HfZr5N3 (C2/m), (102) surface by r²SCAN => surface energy 1.8 J m⁻²
GaGe6Te8 (R-3), (0001) surface by r2SCAN+rVV10 => surface energy 0.2 J m⁻²
orthorhombic HfCuSi(101) slab (Pnma) by r²SCAN => surface energy 2.1 J m⁻²
CsPb2I5 (I4/mcm), (111) surface by r2SCAN+rVV10 => surface energy 0.3 J m⁻²
monoclinic C2H4O2SeS(011) slab (Pc) by r2SCAN+rVV10 => surface energy 0.2 J m⁻²
In7GaO12 (C2/c), (011) surface by r²SCAN => surface energy 1.0 J m⁻²
monoclinic RuSi15B8P8(111) slab (C2) by r²SCAN (remark: may be polar) => surface energy 1.6 J m⁻²
orthorhombic NbGaGe(111) slab (Fdd2) by r²SCAN => surface energy 1.6 J m⁻²
hexagonal Sb2Te(0001) slab (P-3m1) by vdW-DF-cx => surface energy 0.3 J m⁻²
tetragonal FeCo4Al3(111) slab (P4/mmm) by RPBE => surface energy 2.2 J m⁻²
orthorhombic Mg2HgSe3(010) slab (Cmc2_1) by r2SCAN+rVV10 => surface energy 0.5 J m⁻²
hexagonal LaPd6As4(20-21) slab (P-6m2) by r²SCAN => surface energy 0.8 J m⁻²
triclinic ScTi7Ta8C16(1-31) slab (P-1) by r²SCAN => surface energy 1.7 J m⁻²
tetragonal Hf5Si4(001) slab (P4_12_12) by r²SCAN => surface energy 2.2 J m⁻²
cubic V6FeNi(211) slab (Pm-3) by r²SCAN => surface energy 2.9 J m⁻²
tetragonal Al2IrO6(110) slab (P4_2/mnm) by r²SCAN => surface energy 1.0 J m⁻²